Q: What does DFT-r2SCAN give for orthorhombic Cd1 Se1 Te1 Zn1 (I2_12_12_1)?
A: The lattice parameter a is 6.142 angstrom, the length of lattice vector b is 6.157 angstrom, the lattice constant c is 12.09 angstrom, the mass per unit volume is 5.586 g cm⁻³ and the mean nearest-neighbour (NN) spacing is 2.574 angstrom.

Task: estimate the DFT-r2SCAN result for V4GaGe (P4/mmm) (-1% biaxial strain in the (001) plane).
Answer: lattice parameter a 3.121 angstrom, lattice constant c 8.258 angstrom, mass per unit volume 7.144 g cm⁻³, mean nearest-neighbour (NN) spacing 2.565 angstrom, shortest V–neighbor distance in the first coordination shell 2.527 angstrom and maximum first-shell V–neighbour separation r_max 3.121 angstrom